According to r2SCAN+rVV10, Hg2SiO4 in Fddd has a hole mass (along a) of 1.1 m_e, a hole mass (along c) of 2.2 m_e and a hole mass (along b) of 6.0 m_e.
At the r2SCAN+U level, MgMn2O(PO4)2 in Pnma shows a hole mass (along b) of 1.1 m_e, a hole mass (along a) of 16 m_e and a hole mass (along c) of 26 m_e.
According to r2SCAN meta-GGA, TaTeO5 in P1 has a hole mass (at 24° from [1−1−1]) of 1.1 m_e, a hole mass (at 8° from [11−1]) of 4.1 m_e and a hole mass (at 23° from a) of 9.4 m_e.
According to r2SCAN+rVV10, elemental phosphorus (P) in Pm has a hole mass (normal to the ab plane) of 0.28 m_e, a hole mass (along b) of 2.1 m_e and a hole mass (along a) of 3.8 m_e. Measurements on P (black phosphorus, Cmce) find a hole mass of 0.222 m_e (single crystal, cyclotron mass, field perpendicular to ac plane, 1.3-3.2 meV, cyclotron resonance).
According to r2SCAN meta-GGA, La2OSeF2 in P63/m has a hole mass (in the ab plane) of 6.8 m_e and a hole mass (along c) of 0.86 m_e.
At the r2SCAN meta-GGA level, aluminum orthoarsenate (AlAsO4) in Cmmm shows a hole mass (along a) of 1.1 m_e, a hole mass (along b) of 1.4 m_e and a hole mass (along c) of 1.8 m_e.
According to r2SCAN meta-GGA, KPaOS2 in P4/mmm has a hole mass (in the ab plane) of 0.43 m_e and a hole mass (along c) of 6.2 m_e.
According to r2SCAN meta-GGA, CsCdInF6 in Imma has a hole mass (along a) of 1.0 m_e, a hole mass (along c) of 4.3 m_e and a hole mass (along b) of 6.1 m_e.
At the r2SCAN meta-GGA level, SrSnTeO6 in P-31c shows a hole mass (in the ab plane) of 8.3 m_e and a hole mass (along c) of 3.9 m_e.
At the r2SCAN meta-GGA level, LaRhSe3 in Pnma shows a hole mass (along b) of 0.40 m_e, a hole mass (along a) of 0.96 m_e and a hole mass (along c) of 1.3 m_e.
According to r2SCAN+rVV10, C4H10N10O8P2Zn3 in C2/c has a hole mass (along b) of 4.3 m_e, a hole mass (at 12° from a) of 5.2 m_e and a hole mass (at 12° from the normal to the ab plane) of 12 m_e.
According to r2SCAN+rVV10, C16H12N8Zn in C2/c has a hole mass (at 16° from the normal to the bc plane) of 7.2 m_e, a hole mass (at 16° from c) of 36 m_e and a hole mass (along b) of 49 m_e.